Compound & Symmetry & System & Functional & E_vac − EF [eV] & lab value \\
\hline
cubic Nb13In3 & Fm-3 & (312) facet & r2SCAN & 3.8 & - \\
rhombohedral Li3ScIn4 & R-3m & (10-11) facet & r2SCAN & 3.7 & - \\
orthorhombic AgGe2Te3 & Immm & (103) facet & r2SCAN+rVV10 & 4.9 & - \\
orthorhombic Hf2Pd3P3 & Pnma & (101) facet & r2SCAN & 4.6 & - \\
orthorhombic Ca5Al2Bi6 & Pbam & (201) facet & r2SCAN & 4.0 & - \\
orthorhombic HfFe2Si2 & Pbcm & (001) facet & r2SCAN & 4.3 & - \\
delta′-NbN & - & (10-11) facet & r2SCAN & 3.7 & NbN (phase not stated): work function 3.92 eV \\
rhombohedral In6Sn & R-3 & (14-50) facet & r2SCAN & 3.9 & - \\
orthorhombic Sc3Cu4Si4 & Immm & (011) facet & r2SCAN & 4.1 & - \\
rhombohedral ScBr & R-3m & (0001) facet & r2SCAN+D4 & 4.0 & - \\
tetragonal Ca2NiAl4Ge2 & I4/mmm & (001) facet, no spin & r2SCAN & 2.2 & - \\
monoclinic Sr3Mg7Ga4 & C2/m & (20-3) facet & r2SCAN & 2.9 & - \\